| formula | system | theory | remark | core-level Ta 4f7/2 binding energy (from the Fermi level, calibrated to one measured line) [eV] |
|---|---|---|---|---|
| clean c-TaN(100) with a distorted structure | surface Ta atom (bonded to 5 N, and to O of the adsorbate; 0.1 Å below the adsorbate-free surface's top heavy atom; one of 4 alike) beside intact adsorbed RuO4, 0.65 nm⁻² coverage | r2SCAN ΔSCF on r2SCAN+rVV10 geometries | its lab check passed, but had no case like this; the thin slab distorts; the surface is metastable, as it has a lower form; partly dissociated, with a bond stretched by over 18%; may be in another magnetic state; the slab is probably too thin, so it may be 0.4 eV off; its calibration, in a metal, may not carry over; a bond of the surface opens | 24.46 |